First-principles data

| crystal | case | functional | remark | shift of the onset of the O K-edge absorption (relative to the same atom without the defect) [eV] | shift of the centroid of the O K-edge absorption (relative to the same atom without the defect) [eV] |
|---|---|---|---|---|---|
| amorphous 1:3:6 indium-gallium-zinc oxide | O atom (of a hydroxyl; neighbours Zn at 1.97 Å (which has 4 O), In at 2.14 Å (5 O); H at 0.970 Å; 0.97 Å from the defect) at interstitial H (charge +1; as a hydroxyl; nearest metals Zn at 2.5 Å, Zn at 2.5 Å, In at 2.7 Å, Ga at 2.9 Å and Zn at 3.0 Å) | r2SCAN with a full core hole | such values missed their lab check; a learned potential made the glass; the structure isn't a minimum in HSE06 | 2.04 | 0.85 |